HfSe2, sheet, +0.8% biaxial strain in its plane; GGA-PBEsol; lowest q = 0 optical phonon frequency ν$_{opt}$ (minus sign if imaginary): 96.50 cm^-1
tetragonal Ti$_{3}$Si$_{5}$C$_{8}$ (#81); PET-OMAD-S (machine-learned potential); lowest q = 0 optical phonon frequency ν$_{opt}$ (minus sign if imaginary): 168.0 cm^-1
Li4AgF5 (I4/mmm); GGA-PBEsol; lowest q = 0 optical phonon frequency ν$_{opt}$ (minus sign if imaginary): -173.0 cm^-1
hexagonal NbZrN$_{2}$ (#187); PET-OMAD-S (machine-learned potential); lowest q = 0 optical phonon frequency ν$_{opt}$ (minus sign if imaginary): 160.3 cm^-1
GeBiSbTe₄, nanosheet; GGA-PBE; lowest q = 0 optical phonon frequency ν$_{opt}$ (minus sign if imaginary): 26.84 cm^-1
trigonal Ga$_{3}$Al$_{3}$P$_{5}$As (#156); PET-OMat-S+D3(BJ) (machine-learned potential); lowest q = 0 optical phonon frequency ν$_{opt}$ (minus sign if imaginary): 45.91 cm^-1
rhombohedral MgZnO$_{2}$ (#160), +2.4% strain along [11$\bar{2}$0], no Poisson relaxation; GGA-PBE; lowest q = 0 optical phonon frequency ν$_{opt}$ (minus sign if imaginary): 123.3 cm^-1; mean electronic dielectric constant ε$_{∞}$: 3.884
Na4BN2Cl (P4/mmm); GGA-PBEsol; lowest q = 0 optical phonon frequency ν$_{opt}$ (minus sign if imaginary): 90.13 cm^-1
trigonal TaNbMoP$_{3}$ (#156); PET-OMat-S (machine-learned potential); lowest q = 0 optical phonon frequency ν$_{opt}$ (minus sign if imaginary): 136.4 cm^-1
EuTlSSe (R3m); MACE-MPA-0 (machine-learned potential); lowest q = 0 optical phonon frequency ν$_{opt}$ (minus sign if imaginary): 42.95 cm^-1
trigonal InGaN$_{2}$ (#156); rev-vdW-DF2; lowest q = 0 optical phonon frequency ν$_{opt}$ (minus sign if imaginary): 103.4 cm^-1
coesite (SiO$_{2}$), biaxially strained by -4.5% in the (001) plane; GGA-PBEsol; lowest q = 0 optical phonon frequency ν$_{opt}$ (minus sign if imaginary): 84.38 cm^-1